| formula | space group | system | functional | remark | result |
|---|---|---|---|---|---|
| MoRuN2 | P63/mmc | (11-20) surface, 7.1 Å film | GGA-PBEsol | - | surface energy 2.03 J/m2 |
| InScYN₃ | - | thin film exposing the (110) face, ~10 Å thick, outermost Y replaced by Al | GGA-PBE | - | mean distance to the nearest neighbour 2.116 Å; height between the outermost atoms 7.101 Å; distance from a replaced site to the nearest atom of the rest of the film 1.967 Å |
| Li2BiNbO6 | R-3 | W substituting for Nb, 1 in 4 | GGA-PBEsol | - | calculated widest gap near the Fermi level 0.946 eV; calculated gap between filled and empty levels 0.000 eV |
| Sn3Si5 | R3 | - | SCAN | - | density of states within about 0.4 eV of the Fermi level 0.195 states/eV per atom |
| PdPt₄ | C2/m | - | PET-MAD-S 1.6 (machine-learned potential) | - | bulk modulus 204 GPa |
| LiNbO3-type magnesium metasilicate | - | - | rigid-ion Morse (force field) | - | lowest optical phonon at the zone centre (negative if imaginary) 199.8 cm⁻¹ |
| LiPd4AgAl2 | R-3m | - | vdW-DF-cx | - | density of states within about 0.4 eV of the Fermi level 0.366 states/eV per atom |
| Fe₃Mn₂ (010) | Fmmm | film 3.9 angstroms in thickness | optB88-vdW | doubtful | work function 4.77 eV |
| In₂TeSe | R3m | - | PBE+D3(BJ) | - | volume 32.0 Å³/atom |
| ditungsten boride | I4/mcm | neutral vacant W site (Va_W), calculated in a cell of 24 atoms | r²SCAN | - | density of states within about 0.4 eV of the Fermi level 0.462 states/eV per atom |
| magnesium metavanadate | C2/m | neutral vacant vanadium site (Va_V), pure-element reservoirs, 27-atom supercell | r²SCAN | - | formation energy 11.76 eV |
| Si2N2O | Cmc21 | neutral N vacancy, 30-atom cell | GGA-PBEsol | - | mean outward shift of the defect site's first shell of neighbours -0.085 Å; largest shift of a host atom 0.298 Å |
| delta-gallium(II) selenide | P6₃mc | 2D form, layer count 3 | r²SCAN+D3(BJ) | - | mean distance to the nearest neighbour 2.444 Å; height between the outermost atoms 20.84 Å; mean spacing of the layers 8.045 Å |
| cubic strontium titanium oxide | - | Ta atom occupying a Ti lattice site (Ta_Ti), 1/7 substitution | mBJ | doubtful | net spin moment of the cell 0.384 μB; largest spin moment on one atom 0.060 μB |
| PdCoSi4 | P4/mmm | - | LAK | - | density of states within about 0.4 eV of the Fermi level 0.199 states/eV per atom |
| Ga12Te9SeS2 | P31m | - | PET-MAD-S 1.6+D3(BJ) (machine-learned potential) | - | formation energy -0.49 eV/atom |